Simulation summary

Within OFR2, cubic In2 La1 (space group Fd-3m, #227) is found to have a density of states within about 0.2 eV of the Fermi level of 0.591 states/eV per atom.
trigonal Bi1 In4 (space group P-3m1, #164) (ε_[1-100] = +1.6%, uniaxial) was studied in r2SCAN meta-GGA, where its density of states within about 0.2 eV of the Fermi level equals 0.419 states/eV per atom, its energy relative to the unstrained cell equals 0.482 meV/atom and its uniaxial stress, positive in tension equals 0.348 GPa.